[DFT-PBEsol] cadmium mercury sulfide (CdHgS2) (P3m1): lowest zone-center optical phonon frequency (negative if imaginary) = 32.57 1/cm
[DFT-PBEsol] LiCo6N4 (P-6m2) (remark: doubtful): mean atomic volume = 8 A^3/atom
[DFT-PBEsol] indium aluminum oxide (InAlO3) (R-3): lowest zone-center optical phonon frequency (negative if imaginary) = 143.2 1/cm, one-third of the trace of the high-frequency dielectric tensor = 4.131, mean long-wavelength refractive index = 2.032, birefringence n_∥ − n_⊥ relative to the optic axis = 0.020
[SevenNet-l3i5 (machine-learned potential)] Co2NiAl (Fm-3m), at 6 GPa (remark: without LO-TO splitting): highest optical phonon frequency at Γ = 348 1/cm
[r2SCAN+SOC] hafnium germanide (Hf3Ge2) (P4/mbm), -3% equibiaxial strain in (110): electronic DOS in a window of about ±0.2 eV centered on the Fermi energy = 0.604 states/eV per atom
[DFT (r2SCAN)] Ti3VSi2Ge2 (Pmmm), +1.6% biaxial strain in the (001) plane: mean atomic volume = 15 A^3/atom
[hybrid DFT (HSE06)] HgZnBr4, sheet: VBM depth below vacuum = 7.6 eV
[optB88-vdW] zirconium titanium tungsten silicide (Zr2TiWSi4) (Pmm2) (remark: doubtful: it includes the strain energy of another functional's geometry): ΔH_f = -0.3 eV/atom
[DFT-PBE] yttrium iron phosphide (YFe4P2) (P42/mnm): largest atomic spin magnetic moment = 0.940 μ_B
[DFT-PBE] rutile TiO2 (P42/mnm): calculated band gap E_g = 2.0 eV; vs measured: band gap = 3.0 eV (rutile)
[DFT-PBE] zinc-blende ScP: static dielectric constant = 13
[DFT-PBE] SrBa3O2I4 (Cm), under uniaxial strain of -2.4% in the [010] direction: largest O–ligand distance in the first coordination shell = 2.546 Å, mean transverse strain ε_trans = 0.993 %